According to r²SCAN, a single interstitial La atom in a-Ti47N33O20 (inserted into the largest voids, then relaxed, average over sites) (remark: a learned potential made the glass) has a Bader charge of La (at the easiest hop's saddle) of 1.81 e, a Bader volume of La (at the easiest hop's saddle) of 19.0 Å³, a magnetic moment of La (at the easiest hop's saddle) of 0 μB and a distance from La to its nearest atom (at the easiest hop's saddle) of 2.31 Å. According to r²SCAN, La diffusion via vacancies in TaB2 in P6/mmm (substitutional on the Ta site, paired with V_Ta) has a Bader charge of La (in the lowest state) of 1.13 e, a magnetic moment of La (in the lowest state) of 0 μB, a relaxation volume (in the lowest state) of 8.9 Å³, a shortest La-B distance (in the lowest state) of 2.53 Å and a shortest La-Ta distance (in the lowest state) of 3.13 Å. At the r²SCAN level, La diffusion via vacancies in TiN in Fm-3m (substitutional on the Ti site, paired with V_Ti) shows a Bader charge of La (at the transition state) of 1.58 e, a magnetic moment of La (at the transition state) of 0 μB, a relaxation volume (at the transition state) of 20.3 Å³ and a shortest La-N distance (at the transition state) of 2.27 Å. According to r²SCAN, an extra La atom in amorphous In2O3 (charge +3, mean over cells) (remark: a learned potential made the glass) has a Bader charge of La (at the start of migration) of 2.19 e, a net spin moment (at the start of migration) of 0.0 μB, a distance from La to its nearest atom (at the start of migration) of 2.30 Å and a strain energy of the glass (at the start of migration) of 5.58 eV. According to r²SCAN, an extra La atom in amorphous Cu50Ta50 (relaxed from the largest voids, mean over sites) (remark: a learned potential made the glass) has a Bader charge of La (at the easiest hop's saddle) of 1.04 e, a Bader volume of La (at the easiest hop's saddle) of 19.2 Å³, a magnetic moment of La (at the easiest hop's saddle) of 0 μB and a distance from La to its nearest atom (at the easiest hop's saddle) of 2.62 Å. At the r²SCAN level, a single interstitial La atom in a-MgAl2O4 (charge state +3, averaged over the lowest-energy site in each cell) (remark: a learned potential made the glass) shows a Bader charge of La of 2.21 e and a net spin moment of 0.0 μB. According to r²SCAN, an interstitial La atom in normal-density a-SiO2 generated by bond switching (charge state +2, averaged over the lowest-energy site in each cell) (remark: the glass is a bond-switching model) has a Bader charge of La of 2.02 e and a net spin moment of 1 μB.